Crystal & System & Functional & Remark & Result \\
\hline
slab model of the orthorhombic Pca21 HfO$_2$ (111) surface (free-standing, 5 cation layers) & slab at -3% equibiaxial strain, polar axis along [001], coverage of 1 OH⁻ (positive face) and 1 H⁺ (negative face) per 42 Å² & LDA on r²SCAN+rVV10 geometries & not checked against measurements; rough, as the bare film leaves this phase & energy change from the bare film (per pair of charges put on the faces, taking up H2O, negative if favorable) -2.260 eV \\
a free-standing (112) film of 8 cation layers cut from tetragonal (P42/nmc) Hf0.5Zr0.5O2 & indexed on a 3.6 × 3.6 × 5.2 Å cell, Hf and Zr in alternate planes, with 3 × (O replaced by NH) on each face per 37 Å² cell & LDA on r²SCAN+rVV10 geometries & not checked against measurements; rough, as the bare film leaves this phase & energy change from the bare film (per O replaced by NH, taking up NH3 and giving off H2O, negative if favorable) 0.951 eV \\
slab model of the orthorhombic Pca21 ZrO$_2$ (011) surface (free-standing, 4 cation layers) & polar axis [001], adsorbed species: OH⁻ (positive face) and H⁺ (negative face), 1 each per 38 Å² & one-shot HSE06 on r²SCAN+rVV10 orbitals and geometries & not checked against measurements; rough, as the bare film leaves this phase & energy change from the bare film (per pair of charges put on the faces, taking up H2O, negative if favorable) -0.595 eV \\